{"compound": "Li2MgPd2", "space_group": "No. 139", "system": "species: H2 H2O", "method": "DFT (r2SCAN)", "energy liberated on incorporation of H2 [eV per molecule]": 1.71, "H2 mass uptake (step 1) [%]": 0.13, "energy liberated on incorporation of H2O [eV per molecule]": 4.95, "H2O mass uptake (step 1) [%]": 1.8}